Simulation summary

Q: What does SevenNet-0 (machine-learned potential) give for zincite (ZnO) (shear strain of +5.4% between the [1-100] and [0001] directions)?
A: The strain energy per atom is 3.946 meV atom⁻¹ and the σ_shear is 1.890 GPa.

Task: estimate the DFT (LDA) result for HCoSe2 in #63 (at 5 GPa).
Answer: mean density of states in a window of roughly ±0.2 eV centred on EF 0.487 states/eV per atom

Task: estimate the MACE-MPA-0 (machine-learned potential) result for the Zr-Co-Cu compound Zr4CoCu in #97.
Answer: elastic tensor component C44 23.32 GPa

Q: What does DFT (r2SCAN) give for Pb2ZrNbO6 in P4mm (+2.4% biaxial strain in the (001) plane, other dimensions held)?
A: The mean density of states in a window of roughly ±0.2 eV centred on EF is 0.257 states/eV per atom, the strain energy per atom is 14.68 meV atom⁻¹ and the ⟨σ∥⟩ (tension positive) is 6.877 GPa.